According to r²SCAN, Sr substituting for Rb in Cs2RbAlCl6 [Fm-3m] (1 in 4) has an a of 10.83 Å, an avg. dopant–NN distance (6 neighbors) of 2.912 Å and a relative change in mean atomic volume of -0.392 %. At the HSE06 level, a (110)-oriented surface of thortveitite-type calcium pyroarsenate [C2/m, No. 12] (5.5 Å film) (remark: doubtful: the cells may differ in a second way, such as a distortion that only some of them made, so their differences needn't come from the stated change) shows a calculated VBM–CBM gap of 5.49 eV. According to MACE-MPA-0 (machine-learned potential), a V_W^{0} center (site 2 of 2) in ordered Ta0.5Nb0.5WS4 [P3m1, No. 156] (36-atom cell, from the pure elements) (remark: doubtful: it includes the strain energy of another functional's geometry) has a formation energy of 4.77 eV. According to optB88-vdW, a Sn_Sb center in SbTe5 [P2/m, No. 10] (1 in 4) (remark: doubtful: it includes the strain energy of another functional's geometry) has a substitution energy of -0.33 eV. According to PBEsol, an In_Tl center in Tl2Pd3Se4 [Fmmm, No. 69] (1 in 8) has a substitution energy of 0.27 eV. According to HSE06, LaPt4In [F-43m] has a calculated VBM–CBM gap of 0.00 eV. According to r²SCAN, a (010)-oriented surface of ordered HgSe0.2Te0.8 [Cm, No. 8] (4.6 Å film) has a surface energy σ of 0.11 J/m^2. According to evGW0@PBEsol, ordered Cd0.5Hg0.25Mg0.125Zn0.125Te [P1, No. 1] has a calculated VBM–CBM gap of 0.93 eV. According to HSE06, TaVN [P3m1] has a calculated VBM–CBM gap of 0.00 eV. At the r²SCAN level, K2HfNbO6 [Fm-3m, No. 225] shows a N(E) within ~0.4 eV of E_F of 0.480 states/eV per atom. At the r²SCAN level, a Be_Ge center in rhombohedral germanium telluride (1 in 16) shows a substitution energy of -0.07 eV. According to HSE06, a (001)-oriented surface of ScNbB3 [Cmcm, No. 63] (9.3 Å film) has a N(E) within ~0.2 eV of E_F of 0.273 states/eV per atom. At the HSE06 level, BaMn2Bi2 [P21/m, No. 11] (remark: not the ground state; doubtful: it relaxed to a cell whose proportions differ from the given one's by over 8%) shows a ΔE_f of -0.46 eV/atom. At the HSE06 level, a (100)-oriented film of WMoCr (about 9 Å thick (on the ordered crystal's own axes), with V for the outermost Cr) shows a N(E) within ~0.2 eV of E_F of 0.689 states/eV per atom. At the PBEsol level, a Cu_Ni center (site 3 of 4) in PdNi7 [R-3m, No. 166] (3.57% Cu) shows a N(E) within ~0.4 eV of E_F of 1.486 states/eV per atom, a degree of spin polarisation around E_F of -64.29 %, a total magnetic moment per cell of 18.23 Bohr magnetons and a largest atomic spin magnetic moment of 0.720 Bohr magnetons. At the PBEsol level, a (110)-oriented surface of CoCu3Al4 [P4/mmm, No. 123] (8.2 Å film) shows a calculated VBM–CBM gap of 0.00 eV. According to r2SCAN+SOC, a (001)-oriented surface of Zr2MoGe6 [C222, No. 21] (13.7 Å film) (remark: doubtful) has a N(E) within ~0.2 eV of E_F of 0.439 states/eV per atom. According to r2SCAN+rVV10, a Ta_W center (next to 3 S and 3 Se) in ordered WS1.5Se0.5 [P3m1, No. 156] (25% Ta) (remark: doubtful: the moment doesn't fit the electron count, so bands are partly filled on this k-mesh) has a calculated E_LUMO − E_HOMO of 0.000 eV. According to AM05, ordered CrSn0.5Si1.5 [C2, No. 5] (remark: doubtful: it includes the strain energy of another functional's geometry) has a CrSi2–CrSn2 mixing energy (Fddd endmembers as reference) of 213.5 meV atom⁻¹. At the HSE06 level, a Zn_Ga center in MgLa2Ga2 [P4/mbm, No. 127] (1 in 12) shows a N(E) within ~0.4 eV of E_F of 0.856 states/eV per atom. According to HSE06, KLiCdO2 [C2/m] has a G_H of 21.90 GPa, a Young's modulus (Voigt–Reuss–Hill average) of 57.90 GPa, a Poisson's ratio (Hill) of 0.322, a polycrystalline longitudinal elastic wave velocity v_l of 4.502 km s⁻¹, a transverse sound velocity v_t of the polycrystalline aggregate of 2.307 km s⁻¹ and a Debye temperature from elastic constants of 309.4 K. At the PET-OMat-S (machine-learned potential) level, Lu3ScHfN4 [Cm, No. 8] shows an average volume per atom of 14.2 Å3/atom. At the r2SCAN+rVV10 level, a (0001)-oriented film of BaPb3 (about 14 Å thick, with Sb for the outermost Pb) shows a N(E) within ~0.2 eV of E_F of 0.577 states/eV per atom. According to r²SCAN, a Bi_Ru center (site 1 of 2) in Ba4Ru3O10 [Cmce, No. 64] (1 in 6) has a substitution energy of 1.78 eV.